DFT results

crystal  space group  method  result
monoclinic MnBi2Se4  No. 12  r2SCAN+rVV10  κ-weighted median phonon MFP (r2SCAN, BTE, 300 K) 12.6 nm; four-phonon scattering fraction for heat-carrying modes at room temperature from the Boltzmann transport equation with r2SCAN 9.0 %
monoclinic VLiF4  No. 14  r²SCAN  κ-weighted median phonon MFP (r2SCAN, BTE, 300 K) 7.8 nm; four-phonon scattering fraction for heat-carrying modes at room temperature from the Boltzmann transport equation with r2SCAN 11.7 %
monoclinic InSb3Se6  No. 11  r2SCAN+rVV10  κ-weighted median phonon MFP (r2SCAN, BTE, 300 K) 13.2 nm; Tr(κ_L)/3 of the isotopically pure material at room temperature (BTE, r2SCAN functional) 1.05 W/mK; four-phonon scattering fraction for heat-carrying modes at room temperature from the Boltzmann transport equation with r2SCAN 9.0 %; maximum directional lattice thermal conductivity at room temperature from the Boltzmann transport equation with r2SCAN 1.99 W/mK
tetragonal In3AgSb2Te2  No. 115  r2SCAN+rVV10  κ-weighted median phonon MFP (r2SCAN, BTE, 300 K) 42.6 nm; four-phonon scattering fraction for heat-carrying modes at room temperature from the Boltzmann transport equation with r2SCAN 28.5 %; κ_L enhancement of the isotopically pure crystal over natural abundance at room temperature in r2SCAN with van der Waals interactions 0.34 %
monoclinic SnZnCu2Te2Se2  No. 5  r2SCAN+rVV10  κ-weighted median phonon MFP (r2SCAN, BTE, 300 K) 129.1 nm; four-phonon scattering fraction for heat-carrying modes at room temperature from the Boltzmann transport equation with r2SCAN 14.6 %
monoclinic AgLa4Te3  No. 13  r2SCAN+rVV10  κ-weighted median phonon MFP (r2SCAN, BTE, 300 K) 30.0 nm; four-phonon scattering fraction for heat-carrying modes at room temperature from the Boltzmann transport equation with r2SCAN 12.6 %
triclinic V2Ba2O7  No. 2  r²SCAN  κ-weighted median phonon MFP (r2SCAN, BTE, 300 K) 11.9 nm; four-phonon scattering fraction for heat-carrying modes at room temperature from the Boltzmann transport equation with r2SCAN 13.5 %
SrW4O12  Im-3m  r2SCAN+rVV10  κ-weighted median phonon MFP (r2SCAN, BTE, 300 K) 30.5 nm; four-phonon scattering fraction for heat-carrying modes at room temperature from the Boltzmann transport equation with r2SCAN 7.8 %
alpha-Y2Si2O7  No. 2  r²SCAN  κ-weighted median phonon MFP (r2SCAN, BTE, 300 K) 8.5 nm; four-phonon scattering fraction for heat-carrying modes at room temperature from the Boltzmann transport equation with r2SCAN 9.0 %
Bi3InTe6  R3m  r2SCAN+rVV10  κ-weighted median phonon MFP (r2SCAN, BTE, 300 K) 11.9 nm; Tr(κ_L)/3 of the isotopically pure material at room temperature (BTE, r2SCAN functional) 0.75 W/mK; four-phonon scattering fraction for heat-carrying modes at room temperature from the Boltzmann transport equation with r2SCAN 12.0 %; maximum directional lattice thermal conductivity at room temperature from the Boltzmann transport equation with r2SCAN 0.96 W/mK
triclinic SnIn5Sb3Te  No. 1  r2SCAN+rVV10  κ-weighted median phonon MFP (r2SCAN, BTE, 300 K) 160.4 nm; four-phonon scattering fraction for heat-carrying modes at room temperature from the Boltzmann transport equation with r2SCAN 18.6 %; κ_L enhancement of the isotopically pure crystal over natural abundance at room temperature in r2SCAN with van der Waals interactions 0.46 %
cubic HgGd2S4  No. 227  r²SCAN  κ-weighted median phonon MFP (r2SCAN, BTE, 300 K) 14.5 nm; four-phonon scattering fraction for heat-carrying modes at room temperature from the Boltzmann transport equation with r2SCAN 16.0 %
monoclinic Ni3Li2F8  No. 12  r²SCAN  κ-weighted median phonon MFP (r2SCAN, BTE, 300 K) 35.4 nm; four-phonon scattering fraction for heat-carrying modes at room temperature from the Boltzmann transport equation with r2SCAN 7.9 %
rhombohedral GeSiO3  No. 148  r2SCAN+rVV10  κ-weighted median phonon MFP (r2SCAN, BTE, 300 K) 271.9 nm; Tr(κ_L)/3 of the isotopically pure material at room temperature (BTE, r2SCAN functional) 77.65 W/mK; four-phonon scattering fraction for heat-carrying modes at room temperature from the Boltzmann transport equation with r2SCAN 2.1 %
spinel Cr2HgO4  -  r²SCAN  κ-weighted median phonon MFP (r2SCAN, BTE, 300 K) 14.0 nm; four-phonon scattering fraction for heat-carrying modes at room temperature from the Boltzmann transport equation with r2SCAN 9.0 %
trigonal Sn2MnLa6S14  No. 143  r²SCAN  κ-weighted median phonon MFP (r2SCAN, BTE, 300 K) 49.2 nm; four-phonon scattering fraction for heat-carrying modes at room temperature from the Boltzmann transport equation with r2SCAN 5.2 %
CaRuO4  P2/c  r²SCAN  κ-weighted median phonon MFP (r2SCAN, BTE, 300 K) 12.3 nm; four-phonon scattering fraction for heat-carrying modes at room temperature from the Boltzmann transport equation with r2SCAN 5.0 %; proportion of κ_lat remaining with grain-boundary scattering in 50 nm grains at room temperature (r²SCAN meta-GGA) 73.3 %
cubic PtBiS  No. 198  r²SCAN  κ-weighted median phonon MFP (r2SCAN, BTE, 300 K) 34.5 nm; r2SCAN four-phonon scattering fraction for heat-carrying modes at room temperature 6.34 %
rhombohedral Ge3Te4  No. 166  r2SCAN+rVV10  κ-weighted median phonon MFP (r2SCAN, BTE, 300 K) 10.6 nm; four-phonon scattering fraction for heat-carrying modes at room temperature from the Boltzmann transport equation with r2SCAN 10.0 %
Sc2TlP  R-3m  r²SCAN  κ-weighted median phonon MFP (r2SCAN, BTE, 300 K) 79.3 nm; four-phonon scattering fraction for heat-carrying modes at room temperature from the Boltzmann transport equation with r2SCAN 15.9 %
YCrB4  Pbam  r²SCAN  κ-weighted median phonon MFP (r2SCAN, BTE, 300 K) 264.8 nm; four-phonon scattering fraction for heat-carrying modes at room temperature from the Boltzmann transport equation with r2SCAN 1.0 %
rhombohedral SnPbO3  No. 148  r2SCAN+rVV10  κ-weighted median phonon MFP (r2SCAN, BTE, 300 K) 115.1 nm; Tr(κ_L)/3 of the isotopically pure material at room temperature (BTE, r2SCAN functional) 8.70 W/mK; four-phonon scattering fraction for heat-carrying modes at room temperature from the Boltzmann transport equation with r2SCAN 6.7 %
orthorhombic InHg2CuS4  No. 31  r²SCAN  κ-weighted median phonon MFP (r2SCAN, BTE, 300 K) 14.0 nm; four-phonon scattering fraction for heat-carrying modes at room temperature from the Boltzmann transport equation with r2SCAN 31.9 %
cubic ordered InSb0.75As0.25  No. 215  r2SCAN+rVV10  κ-weighted median phonon MFP (r2SCAN, BTE, 300 K) 231.7 nm; four-phonon scattering fraction for heat-carrying modes at room temperature from the Boltzmann transport equation with r2SCAN 22.0 %